Calculated properties

DFT-HSE06 predicts that a Si vacancy with added H near the interface of HfO2/SiO2 on Si(001) (d = 3.0 Å into Si, interface 1: upper Si(001)/SiO2) (remark: one site in one model; this method missed its lab check) has an Et − Ev (+1/0), Si of 0.18 eV and an Et − Ev (0/-1), Si of 0.76 eV. DFT-HSE06 gives interstitial H near the interface of ZrO2/SiO2 on Si(001) (first SiO2/ZrO2 interface (no. 2), 2.4 Å into the amorphous ZrO2, 1 O bonding in the +1 charge state, 2 Zr bonding in the -1 charge state) (remark: one site in one model; one charge is only metastable; the H stays a proton, with its electrons on the stack's own atoms; not converged with the cell's size; this method missed its lab check) an Et − Ev (+1/0), Si of 1.26 eV, a trap level depth Ec − Et for the +1/0 transition, relative to Ec of silicon of -0.14 eV, a (+1/0) charge transition level above the VBM of amorphous SiO2 of 4.73 eV, a CTL (+1/0) depth below the a-SiO2 CBM of 2.74 eV, a (+1/0) charge transition level above the VBM of amorphous ZrO2 of 4.40 eV and a CTL (+1/0) depth below the a-ZrO2 CBM of 0.67 eV. HISS predicts that an O vacancy near the interface of Hf0.5Zr0.5O2/SiO2 on Si(001) (2.1 Å into the amorphous SiO2 from interface 2, the first interface of SiO2 with Hf0.5Zr0.5O2, at a site bonded to 2 Si) (remark: one site in one model; a metastable level in HSE06; includes a wider rearrangement of the stack; not converged with the cell's size; the same calculation in HSE06 missed its lab check) has an Et − Ev (+2/+1), Si of 0.50 eV. TASK gives nitrogen vacancy (V_N) in the vicinity of the Si2N2O/Si(001) interface (distance to interface 1 = 2.4 Å, in a-Si2N2O, Si coordination number 3) (remark: one site in one model; a metastable level in HSE06; the same calculation in HSE06 missed its lab check) an Et − Ev (0/-1), Si of 0.58 eV. HISS gives a near-interface hydrogen interstitial in SiO2/Si(001) model 2 (1.1 Å on the Si side of interface 1, coordinated by 2 Si at charge +1 and by 1 Si at charge -1) (remark: one site in one model; a metastable level in HSE06; includes a wider rearrangement of the stack; the same calculation in HSE06 missed its lab check) an Et − Ev (+1/0), Si of 1.07 eV. DFT-HSE06 predicts that a V_N+OH defect near the interface of a Si3N4 layer on Si(001) (located in Si, interface 1 at a distance of 0.1 Å) (remark: one site in one model; a metastable level; the passivant doesn't stay bonded at the defect; this method missed its lab check) has an Et − Ev (+2/+1), Si of 0.30 eV. DFT-HSE06 gives near-interface H interstitial in Si4O5N2/Si(001) (8.2 Å on the Si side of interface 2, coordinated by 2 Si at charge +1 and by 1 Si at charge -1) (remark: one site in one model; a metastable level; its depth differs with its charge; this method missed its lab check) an Et − Ev (0/-1), Si of 0.76 eV and a trap level depth Ec − Et for the 0/-1 transition, relative to Ec of silicon of 0.37 eV. HISS predicts that Hf on Si's site near the interface of HfO2 on Si(001) (2.7 Å into the Si from interface 2, the lower (001) face of Si against HfO2, at a site bonded to 4 Si) (remark: one site in one model; one charge is only metastable; includes a wider rearrangement of the stack; not converged with the cell's size; its depth differs with its charge) has an Et − Ev (+2/+1), Si of -0.35 eV. HISS gives a Si vacancy near the interface of Al2O3 on Si(001) (4.6 Å into the Si from interface 2, the lower (001) face of Si against Al2O3, at a site bonded to 4 Si) (remark: one site in one model; a metastable level in HSE06; a nearby site is lower; a lower state of another sort isn't counted; not converged with the cell's size; the same calculation in HSE06 missed its lab check) an Et − Ev (0/-2), Si of 1.08 eV. DFT-HSE06 gives a Si vacancy near the interface of pseudomorphic Ge on Si(001) (7.5 Å into the Si from interface 1, at a site bonded to 4 Si) (remark: one site in one model; one charge is only metastable; this method missed its lab check) an Et − Ev (-1/-2), Si of 0.86 eV and a trap level depth Ec − Et for the -1/-2 transition, relative to Ec of silicon of 0.27 eV.